DFT results

At the RPBE + dilute-defect thermodynamics level, an Al-site vacancy (V_{Al}) in Al₃Pt₂ (P-3m1) (Wyckoff multiplicity 2, site symmetry 3m.) (remark: the same calculation in r2SCAN missed its lab check on diffusion in compounds) shows an apparent defect formation energy at 300 °C, stoichiometric composition of 1.85 eV, an E_f^eff (300 °C, 0.2 at.% excess Al) of 2.49 eV and an E_f^eff (300 °C, 0.2 at.% excess Pt) of 0.94 eV.
At the PBEsol + dilute-defect thermodynamics level, interstitial Ca in Al4Ca (I4/mmm) (Ca-Ca dumbbell on Ca's site, oriented about ⟨001⟩) (remark: not checked against measurements) shows an apparent defect formation energy at 300 °C, stoichiometric composition of 3.64 eV, an E_f^eff (300 °C, 0.2 at.% excess Al) of 4.05 eV and an E_f^eff (300 °C, 0.2 at.% excess Ca) of 1.60 eV.